Computed values

Compound; Symmetry; Case; Functional; Remark; Result
WMo2S6; -; 2D slab, biaxial strain ε∥ = +4.5%; DFT (PBEsol); -; calculated lowest direct band-gap energy E_dir 0.827 eV
Cu5Zn2Al; I4/mmm; -; DFT (PBEsol); without LO-TO splitting; top zone-centre optical mode 301 1/cm
RaSrCaFeO6; F-43m; -; DFT (PBEsol); -; atomic volume 14 Å³/atom
NpSbTe; P4/nmm; -; DFT (r2SCAN); -; atomic volume 29 Å³/atom
Zr2NbFe2; Immm; -; PET-OMat-S (machine-learned potential); -; lowest ω_opt(Γ) (< 0 if imaginary) 92.54 1/cm
SnSi5; Fmm2; -; DFT (r2SCAN); -; "a 3.960 Å; lattice parameter b 9.561 Å; unit-cell parameter c 29.76 Å; ρ_calc 3.055 g/cc; average nearest-neighbor distance 2.397 Å"
Ga3AlN2As2; Pm; on the lattice of Ga3AlN2P2; DFT (r2SCAN); -; "reflectivity R(λ = 589 nm) 27.88 %; optical constant n at 589 nm 3.226; extinction coefficient at 589 nm 0.182; optical constant n at 193 nm 2.239; extinction coefficient at 193 nm 2.517"
SrTiIrGa; F-43m; -; hybrid DFT (HSE06); -; formation energy per atom -0.2 eV atom⁻¹